DFT results

Formula & Symmetry & Case & Method & Result \\
\hline
Cu7GaSi2(1 0 0) slab & I4/mmm & film 4.0 angstroms in thickness & DFT (r2SCAN) & density of states within about 0.2 eV of the Fermi level 0.299 states/eV per atom \\
Y2Hf2N3 & C2/m & - & SevenNet-0 (machine-learned potential) & lowest optical phonon at the zone centre (negative if imaginary) 84.20 cm⁻¹ \\
neptunium monosulfide & Pm-3m & neutral sulfur-site vacancy, 32-site supercell & DFT-LDA & density of states within about 0.4 eV of the Fermi level 2.530 states/eV per atom; spin polarisation near the Fermi level 78.03 %; net spin moment of the cell 70.33 μB; largest spin moment on one atom 3.705 μB \\
TiPt8 & - & (100)-oriented film, ~8 Å thick, outermost Pt replaced by Pd & LDA+SOC & theoretical band gap 0.00 eV \\
Ca3Pd2Sn3(0 1 0) slab & C2/m & film 4.6 angstroms in thickness & DFT (r2SCAN) & surface energy 1.02 J/m2 \\
ordered ZrIn0.5Al0.5(1 0 0) slab & I4/mmm & film 4.3 angstroms in thickness & optB88-vdW & density of states within about 0.2 eV of the Fermi level 1.756 states/eV per atom \\
Pb2CdSnSe4(11-20) slab & R3m & film 6.3 angstroms in thickness & HSE12 & theoretical smallest direct gap 0.920 eV \\
vanadium dioxide & Pbca & - & HSE12s & largest spin moment on one atom 0.862 μB \\